Relaxed structures from a DFT study of the gas-phase ligand exchange GaH(CH3)2 + AlH3 → GaH2(CH3) + AlH2(CH3)

They can include metastable forms and fragments. Learned potentials proposed many of the starting structures.

The products' complex (1 Al, 2 C, 1 Ga and 10 H atoms, singlet), relaxed in ωB97X-D3(BJ):
14
pbc="F F F"
Ga 0.761 -0.324 -1.023
C 0.145 1.073 2.573
H -0.04 0.45 3.464
H -0.244 2.081 2.796
H 1.237 1.157 2.445
C -0.173 -1.075 -2.57
H -1.256 -1.136 -2.386
H 0.199 -2.087 -2.792
H -0.006 -0.452 -3.462
H 2.28 -0.045 -0.809
Al -0.71 0.319 0.997
H -2.253 0.038 0.785
H 0.167 -1.082 0.435
H -0.105 1.082 -0.452

The reactants' complex (1 Al, 2 C, 1 Ga and 10 H atoms, singlet), relaxed in ωB97X-D3(BJ):
14
pbc="F F F"
Ga 0.105 0.039 0.291
C -0.27 -1.463 1.491
H 0.667 -1.884 1.888
H -0.814 -2.264 0.97
H -0.879 -1.132 2.347
C 1.023 1.741 0.601
H 1.051 2.352 -0.314
H 2.059 1.567 0.931
H 0.513 2.318 1.387
H -1.365 0.373 -0.643
Al -0.765 -0.282 -2.123
H 0.684 -0.623 -1.249
H -0.494 0.896 -3.142
H -1.516 -1.637 -2.436

An intermediate (1 Al, 2 C, 1 Ga and 10 H atoms, singlet), relaxed in ωB97X-D3(BJ):
14
pbc="F F F"
Ga -0.882 -0.411 0.438
C 0.366 -1.464 1.522
H 1.35 -1.533 1.032
H -0.012 -2.487 1.674
H 0.505 -1.007 2.514
C 0.07 1.494 -0.121
H 1.008 1.883 -0.567
H 0.325 1.509 0.953
H -0.714 2.244 -0.294
H -2.352 0.003 0.748
Al 0.171 0.226 -1.805
H -0.844 -1.034 -1.18
H 1.621 -0.393 -1.954
H -0.612 0.969 -2.959
